We ran HSEsol on Li replacing Ga (Li_Ga) in beta-gallium sesquioxide (ground-state configuration in each charge state) (remark: the supercell may bias an open shell's anisotropy; not checked against measurements) and found that its lowest principal elastic dipole moment at charge 0 (positive sign: defect expands the lattice) is 0.1 eV, its middle principal value of the elastic dipole tensor Pij at q = 0 (positive = expands the crystal) is 2.2 eV and its largest principal value of the elastic dipole tensor in charge state 0 (positive for lattice expansion) is 5.3 eV.
We ran r²SCAN+rVV10 on rev-vdW-DF2 geometries on an ordered monolayer of the silanetriol C12H12O3Si (O-H* + R-Si(OH)3 → O-Si(OH)2R* + H2O, R = biphenyl-4-yl) on α-cristobalite SiO2(101) with 4.9 single silanols per nm² (4.9 molecules per nm², 2 per cell) (remark: not checked against measurements; the silanes aren't cross-linked; includes a rearrangement of the surface) and found that its average reaction energy per adsorbate (uncoated surface and gas as reference, negative = favourable) is -1.17 eV.